Computed values

HSE06 run on one Si atom replacing C in the vicinity of the SiO2/4H-SiC(11-20) interface, 0.3 Å into the 4H-SiC from interface 2, at a site bonded to 1 O + 3 Si (remark: one site in one model; this method missed its lab check; includes rebonding) finished: vertical level above valence band of 4H-SiC (charge +1 to 0) = 2.27 eV, relaxation energy after the vertical transition (charge +1 to 0) = 0.98 eV, vertical level above valence band of 4H-SiC (charge 0 to +1) = 0.34 eV, relaxation energy after the vertical transition (charge 0 to +1) = 0.95 eV, mass-weighted displacement ΔQ between the charge states (+1/0) = 2.5 amu^½ Å